{"formula": "C16H12NiO12", "sg": "P-1", "case": "(011) surface, ending in O over H and CH, from the bulk band edges", "xc": "HSE", "electron affinity [eV]": 4.49}